perovskite-type LuRh3B by r²SCAN (remark: metallic, and in good metals electrons carry most of the heat) => bulk over shear modulus 2.03, longitudinal sound speed 5.41 km/s, transverse sound speed 2.95 km/s, mean sound speed 3.29 km/s, Debye temperature 404 K, minimum lattice thermal conductivity 1.1 W/(m K)